Calculated properties

Compound  Space group  Method  Formation energy [eV per atom]
RbInP  C2/m, monoclinic  HSE06  -0.4
AgInSnSe4  Imma, orthorhombic  HSE06  -0.5
ordered Mg0.25Zn0.75S0.75Te0.25  Pm, monoclinic  r²SCAN+D3(BJ)  -1.0
CaPd4Zn2  I4/mmm, tetragonal  PBEsol  -0.5